When Pt on Al's site in alpha-Al2O3 in R-3c (charge -1, spin 1, about C3 symmetry, nucleus: Pt with 6 O at 2.09 to 2.22 Å, part of the defect and with the most spin) is calculated with PBEsol on HSE06 geometries (remark: transition-metal guests' couplings missed their lab check; the orbital term is left out, and may be large), the ¹⁹⁵Pt dipolar hyperfine constant A_dip (A∥ = A_iso + 2A_dip) is -23.5 MHz.
When an O atom (bonded to 2 In and 2 Zn; 3.89 Å from the defect) at two interstitial H from a split H2 (charge 0; as one H on metal and a hydroxyl; the metals nearest to either H are Zn at 1.7 Å, In at 2.1 Å, Zn at 2.5 Å, Zn at 2.5 Å and In at 2.7 Å) in amorphous InGaZnO4 quenched at 270 K/ps is calculated with r²SCAN (remark: such values missed their lab check; a learned potential made the glass), the oxygen-17 quadrupolar coupling C_Q is 4.01 MHz and the EFG tensor asymmetry is 0.44.
We ran r2SCAN+rVV10 on rescaled r2SCAN geometries on S at a vacancy trap on the Ir sublattice of IrO2 (iridium(IV) oxide) in P42/mnm (nearest neighbors of S: 3 O) (remark: not checked against measurements) and found that its vacancy trapping energy of interstitial sulfur neglecting zero-point energy (positive when trapping is favorable) is 5.31 eV and its zero-point-corrected vacancy binding energy E_bind of interstitial S (ZPE from r2SCAN, positive when binding is favorable) is 5.34 eV.
When an O atom (neighbours In at 2.18 Å (which has 5 O), In at 2.26 Å (6 O), In at 2.28 Å (6 O), In at 2.32 Å (5 O); 2.53 Å from the defect) at an O vacancy (charge +2; the missing O was bonded to 4 In; nearest metals In at 2.3 Å, In at 2.4 Å, In at 2.6 Å, In at 2.7 Å and Ga at 3.3 Å) in amorphous indium gallium zinc oxide with an atomic ratio of In:Ga:Zn = 3:2:1 (spectrum broadened by 1 eV, photon energies calibrated using the experimental ZnO peak) is calculated with LAK with a full core hole on r2SCAN geometries (remark: such values missed their lab check; a learned potential made the glass; the structure isn't a minimum in HSE06), the onset energy of the oxygen K-edge NEXAFS spectrum at the 0.25 Mb level is 530.94 eV, the spectral centroid Ec of the oxygen K-edge absorption in the range 528 to 548 eV is 538.09 eV, the O K-edge XANES peak energy (peak 1 of 4) is 532.2 eV, the absorption peak position E_peak at the O K edge (peak 2 of 4) is 536.4 eV, the O K-edge absorption peak energy (3rd of 4 peaks) is 538.3 eV and the O K-edge XAS peak position (4th of 4 peaks) is 542.2 eV.
We ran ωB97M-V//r2SCAN+rVV10 on WF6 adsorbed on fluorinated MgO(111), with 13.1 bridging F per nm² (coverage 1.09 per nm², intact) (remark: not checked against measurements) and found that its adsorption energy (negative if bound) is -0.26 eV.
We ran TASK on C on O's site with added H near the interface of amorphous Al2O3 on β-Ga2O3(-201) (0.8 Å into the β-Ga2O3 from interface 1) (remark: one site in one model; the passivant doesn't stay bonded at the defect; the same calculation in HSE06 missed its lab check) and found that its Fermi-level position of the +1/-1 charge-state crossover above the β-Ga2O3 VBM is 1.76 eV.
When the reaction Ru(dmbd)(CO)3* → Ru(CO)3* + dmbd* on Ru(10-15) precovered with 11.8 H per nm² (1.69 nm² cell, dmbd: 2,3-dimethylbutadiene) is calculated with harmonic transition-state theory on RPBE//rev-vdW-DF2 (remark: an adsorbed state may be short-lived; it may split as it lands; DFT didn't follow the whole path; may be too fast, as any rise to the separated fragments isn't counted; the reactant is unbound in this method, so this means little), the log10(kf/s⁻¹) at 200 °C is 3.0, the log10(kf/s⁻¹) at 300 °C is 4.5 and the log10(kf/s⁻¹) at 400 °C is 5.5.
We ran PBEsol on HSE06 geometries on Si-site Ag (Ag_Si) in alpha-quartz silicon(IV) oxide in P3221 (charge +1, spin 1, about C1 symmetry, nucleus: Ag with 4 O at 1.89 to 2.23 Å, part of the defect, 2.23 Å from the atom with the most spin) (remark: transition-metal guests' couplings missed their lab check; a lower, rearranged state exists; may be spin-contaminated; the orbital term is left out, and may be large) and found that its b(¹⁰⁷Ag) (A∥ = a + 2b) is 5.68 MHz.
When the splitting of surface-bound CH3CH2OH into surface-bound CH3CHOH and H on the rhodium (111) surface already carrying 1.9 ethylcyclopentadienyl ligands per square nanometer (1.57 nm² surface supercell) is calculated with harmonic transition-state theory on optB88-vdW//rev-vdW-DF2 (remark: the same calculation in rev-vdW-DF2 missed its lab check on clean surfaces' barriers), the log10(kf/s⁻¹) at 200 °C is 5.9, the log10(kf/s⁻¹) at 300 °C is 7.0, the log10(kf/s⁻¹) at 400 °C is 7.8 and the log10 of the site-normalized backward rate constant in s⁻¹ at unit coverages, 300 °C is 7.4.
When reaction of aqueous OH⁻ with Sn(OH)3–OIn(OH)2(H2O) breaking the Sn–O bond (cluster model of an oxide of In, Ga, Zn or Sn, e.g. IGZO or ITO) (1 M etchant, +3 explicit H2O, hydrolytic cleavage) is calculated with LC-ωPBE-D3(BJ)/SMD//B3LYP-D4 (remark: this method missed its lab check; includes the metal's uptake of water; the metal may hold too few waters; forms with a further bridge, which can be much lower, were left out), the Gibbs free energy of the product complex relative to the separated reactants at 25 °C is -92.1 kJ/mol.
We ran HSE on Ir on Zn's site in wurtzite ZnO in P63mc (charge +2, spin 1/2, about Cs symmetry, nucleus: Zn with 4 O at 1.94 to 2.01 Å, 3.5 Å from the atom with the most spin, mean of 2 alike) (remark: sensitive to the k-mesh; the isotropic part lacks core polarization) and found that its ⁶⁷Zn isotropic hyperfine interaction A_iso is 10.3 MHz and its ⁶⁷Zn anisotropic hyperfine constant b (A∥ = a + 2b) is 1.60 MHz.
When an individual cobalt atom adsorbed on Cu(111) with 1/4 ML of cobalt embedded in the first atomic layer is calculated with GGA-PBEsol (remark: the same calculation in r2SCAN+rVV10 missed its lab check on metal adatoms; the added element's arrangement is assumed), the ΔE_ads from the free atom (negative = exothermic) is -4.148 eV.
When single hydrogen atom at an oxygen vacancy site in amorphous In-Ga-Sn oxide, cation ratio In:Ga:Sn = 4:1:1 (q = +1, H–Sn = 1.76 Å, nearest O at 2.43 Å from H) is calculated with r²SCAN (remark: a learned potential made the glass; this method's wavenumbers just missed their lab check), the highest H vibrational frequency in the harmonic approximation is 1677 1/cm and the Bader charge of H is -0.39 e.
We ran PBEsol ΔSCF on r2SCAN+rVV10 geometries on a B atom (bonded to 3 Cl, and to O of the surface) of intact adsorbed BCl3 on aminated monoclinic HfO2(001) slab with 3.8 NH2 and 3.8 OH per nm², both in bridge sites (surface coverage 0.95 nm⁻²) (remark: not checked against measurements; the surface is metastable, as it has a lower form) and found that its B 1s binding energy shift relative to B bonded to 3 Cl in gas-phase BCl3 is -2.68 eV.
We ran DD-r2SCAN on the Pt-B pair (Pt_Si–B_Si) in Si (elemental silicon) (global-minimum configuration found for each charge state) and found that its relaxation volume in charge state 0 is -20.2 Å³, its formation energy sensitivity to equibiaxial tensile strain in the (001) plane for the defect with charge 0, ∂E_form/∂ε is 158 meV/%, its lowest slope of formation energy vs. tensile strain among defect orientations, uniaxial stress along [110], charge 0 is 47 meV/% and its strain sensitivity of the defect formation energy under [110] uniaxial tensile stress, signed maximum over orientations (q = 0) is 101 meV/%.
When gaseous SiMe2(NMe2) (name: (dimethylamido)dimethylsilicon) is calculated with binary-encounter-Bethe (BEB) theory on Hartree-Fock orbitals with an ωB97M-V threshold (remark: this method missed its lab check), the total electron-impact ionization cross section at the peak is 17.1 Å².
When Co(CH2CHCH2)(CO)3 adsorbed on Co/Si-terminated CoSi(100) precovered with 15.4 H per nm² (1.56 nm² cell) is calculated with rev-vdW-DF2 (remark: an adsorbed state may be short-lived), the q_ads (Bader) is -0.61 e, the adsorption-induced work function shift Δφ is 0.23 eV and the highest harmonic vibrational frequency of the adsorbate is 3117 1/cm.
We ran rev-vdW-DF2 on r2SCAN+rVV10 geometries on a single In atom on unsupported pristine single-layer graphene at 6% equibiaxial tensile strain (remark: the same calculation in r2SCAN+rVV10 missed its lab check) and found that its E_ads at the most favorable site, referenced to the isolated atom, positive for binding is 1.44 eV and its saddle-point energy for permeation relative to the free atom is 7.75 eV.
When gaseous AsH2(NiPr2) (name: (diisopropylamino)arsine) is calculated with CCSD(T)//ωB97X-D3(BJ) (remark: not checked against measurements; the ion is at best metastable), the adiabatic ionisation potential (AIP) is 7.40 eV, the adiabatic electron affinity is -0.57 eV and the anion vertical electron detachment energy (VEDE) is 1.01 eV.
We ran DD-r2SCAN on the F-vacancy pair (F_i–V_In) in bixbyite diindium trioxide (on In bonded to 6 O at 2.19 Å on average, magnetization 2 μB per cell at charge 0 and 1 μB per cell at charge -1) (remark: the same atoms are lower as another defect; one charge is never the lowest (negative U); the host also self-traps holes; from an extrapolated curve; such barriers missed their lab check, and real ones can be far lower) and found that its classical activation energy for hole capture at charge -1, from the CC diagram is 0.28 eV and its Marcus barrier for hole capture in charge state -1 is 0.12 eV.
When an ordered monolayer of the carboxylic acid C12H25NO2 (R-COOH → RCOO* + ½ H2, R = 11-aminoundecyl) on clean Ir(111) (molecules packed at 5.24 per nm², 1 to a cell) is calculated with optB88-vdW on rev-vdW-DF2 geometries (remark: this kind of calculation missed its lab check; such changes were mostly too negative; noisy by about 0.05 eV), the WF shift vs. uncoated substrate is -3.14 eV.
When an O atom (bonded to 1 S at 1.61 Å, 1 Al at 1.93 Å and 1 In at 2.35 Å; bonded to the added S; 1.8 Å into the amorphous In3GaZn2O8 from the interface) at an O vacancy with added S (charge +6; 1.1 Å into the amorphous In3GaZn2O8 from the interface) in a stack of amorphous Al2O3 on amorphous In3GaZn2O8 is calculated with HSE06 ΔSCF (remark: atoms' shifts narrowly missed their lab check; one small model of the interface; includes a wider rearrangement of the stack; an unsure alignment; atoms move off their sites; the passivant doesn't stay bonded at the defect), the ΔBE(O 1s) vs. the interior mean of defect-free amorphous In3GaZn2O8 is 4.69 eV.
When SF6 adsorbed on bare Ni(111) (coverage 1.20 per nm², intact) is calculated with r2SCAN+rVV10 (remark: this method missed its lab check; at best metastable, as a reacted form is lower in r2SCAN+rVV10), the adsorption energy (negative if bound) is -0.29 eV.
We ran PBEsol on HSE06 geometries on the Hf-C pair (Hf_Zr–C_O) in baddeleyite (zirconium(IV) oxide) (charge -1, spin 1/2, on the O site with 4 Zr at a mean 2.21 Å, about C1 symmetry, nucleus: O with 4 Zr at 2.14 to 2.28 Å, 2.69 Å from the atom with the most spin) (remark: this charge is never the stable one) and found that its ¹⁷O isotropic hyperfine coupling constant is -3.88 MHz, its axial component of the ¹⁷O hyperfine tensor, (A∥ − A_iso)/2 is -4.66 MHz, its nuclear quadrupole coupling constant of ¹⁷O is -0.83 MHz and its integrated spin magnetization in the atom's Voronoi volume is 0.028 electrons.
When Sn-site Tc (Tc_Sn) in cassiterite (tin(IV) oxide) (N↑ − N↓ equivalent to 2 μB at q = +1 and 3 μB at q = 0) is calculated with HISS (remark: from an extrapolated curve; such barriers missed their lab check, and real ones can be far lower), the classical activation energy for hole capture at charge 0, from the CC diagram is 0.18 eV.
When the H-As pair (H_i–As_Si) in 4H-carborundum (cubic-like Si lattice site (k), N↑ − N↓ = 0 at charge +2 and 1 at charge +1 (moments in μB), local-minimum but not lowest-energy structure at charge +2) is calculated with HSE (remark: one charge is never the lowest (negative U); the pair isn't bound at some charges), the mass-weighted lattice relaxation ΔQ between the +2 and +1 charge states is 2.66 amu^½ Å and the largest atomic displacement between the +2 and +1 charge states is 1.92 Å.
When the W-La pair (W_Hf–La_Zr) in ordered Hf0.5Zr0.5O2 in Pc (polar orthorhombic phase, Hf and Zr in alternate (001) planes, charge -3, spin 1, about C1 symmetry, nucleus: Zr with 7 O at 2.06 to 2.22 Å, 3.46 Å from the atom with the most spin) is calculated with r2SCAN on HSE06 geometries (remark: not checked against measurements), the ⁹¹Zr nuclear quadrupole coupling constant (NQCC) is 24.4 MHz.
When Ge diffusion by exchange with a vacancy in Nb2N (niobium subnitride) in P-31m (Nb-site substitutional–vacancy pair, vacancy also on the Nb site) is calculated with PBEsol on r2SCAN geometries (remark: the same calculation in r2SCAN missed its lab check), the activation energy of diffusion at a fixed vacancy concentration is 2.52 eV.
When a Zn atom (bonded to 5 O; 3.46 Å from the defect) at an O vacancy (charge 0; the missing O was bonded to 2 In and 1 Zn; nearest metals Zn at 1.3 Å, In at 2.1 Å, In at 2.2 Å, Ga at 2.9 Å and Ga at 3.0 Å) in amorphous indium gallium zinc oxide with an atomic ratio of In:Ga:Zn = 2:1:3 is calculated with HSE06 on r2SCAN geometries (remark: such values missed their lab check; a learned potential made the glass), the ⁶⁷Zn quadrupolar coupling constant C_Q is 17.4 MHz.
When the reaction NH3(g) → NH2* + H* (dissociative adsorption; NH2 goes to the Ga atom and H to the N atom) at two bonded surface atoms (bare Ga and bare N) on bare GaN(10-10) slab with one Si replacing the nearest like top-layer atom that is not bonded to the active site (surface cell area 1.32 nm²) is calculated with r2SCAN+rVV10 (remark: not checked against measurements; the adsorbed state is at another site), the E_ads before reaction (negative = bound) is -1.97 eV.
When an O atom (bonded to C and Ti, and to Mo of the surface; one of 2 alike) of intact adsorbed Ti(OiPr)4 on clean Mo(110) (surface coverage 0.65 nm⁻²) is calculated with r2SCAN ΔSCF on r2SCAN+rVV10 geometries (remark: not checked against measurements), the core-level O 1s binding-energy shift (relative to O bonded to C and Ti in gaseous Ti(OiPr)4, after adding the adsorbate-free surface's work function) is -0.01 eV, the initial-state part of the O 1s shift (relative to O bonded to C and Ti in gaseous Ti(OiPr)4, after adding the adsorbate-free surface's work function) is 2.22 eV and the final-state (screening) part of the O 1s shift (relative to O bonded to C and Ti in gaseous Ti(OiPr)4, after adding the adsorbate-free surface's work function) is -2.23 eV.
When a Ga atom (bonded to 4 O; 3.61 Å from the defect) at an O vacancy (charge +2; the missing O was bonded to 2 Ga and 1 Zn; nearest metals Ga at 2.0 Å, Ga at 2.1 Å, Zn at 2.5 Å, Ga at 3.3 Å and Ga at 3.4 Å) in amorphous Ga-Zn oxide (Ga:Zn = 1:1) is calculated with LAK on r2SCAN geometries (remark: such values missed their lab check; a learned potential made the glass), the gallium-71 quadrupolar coupling C_Q is 22.4 MHz.